Simulation summary

ωB97X-D3(BJ) predicts that the homogeneous gas reaction in which Ta(CH3)2I3 and Al(CH3)3 swap ligands to yield Ta(CH3)3I2 and Al(CH3)2I has a length of the newly formed Ta–C bond in the first product of 2.14 Å, a MBO(Ta–C) for the new bond in the first product of 1.12, a q_Ta (Hirshfeld, product 1) of 0.61 e, an interatomic distance R(Al-I) of the newly created bond in the second product of 2.47 Å, a Mayer's bond order for the new aluminum-iodine bond in the second-listed product of 1.13 and a partial atomic charge of aluminum in the second product (Hirshfeld method) of 0.53 e. ωB97X-D3(BJ) predicts that the gas-phase ligand exchange TaH3Cp2 + Zn(C2H5)2 → TaH2(C2H5)Cp2 + ZnH(C2H5) has a length of the newly formed Ta–C bond in the first product of 2.29 Å, a MBO(Ta–C) for the new bond in the first product of 0.98, a q_Ta (Hirshfeld, product 1) of 0.33 e, an interatomic distance R(Zn-H) of the newly created bond in the second product of 1.54 Å, a Mayer's bond order for the new zinc-hydrogen bond in the second-listed product of 0.94 and a partial atomic charge of zinc in the second product (Hirshfeld method) of 0.41 e. ωB97X-D3(BJ) gives the reactant complex of the gas-phase ligand exchange TaH3Cp2 + Al(CH3)3 → TaH3(CH3)Cp + Al(CH3)2Cp (singlet) a tantalum–carbon distance for the bond that the reaction cleaves of 2.38 Å, a Mayer bond order of the Ta–C bond broken in the reaction of 2.12, an aluminum–carbon distance for the bond that the reaction cleaves of 1.98 Å, a Mayer bond order of the Al–C bond broken in the reaction of 1.03, a r(Ta–C) for the bond made in the reaction of 4.02 Å and a Mayer bond order (MBO) of the Ta–C bond created during the reaction of 0.00.